Task: estimate the hybrid DFT (HSE06) result for a sheet of BiSb3Se4Te2 (space group Pm, monoclinic) (number of layers: 2).
Answer: VBM depth below vacuum 5.43 eV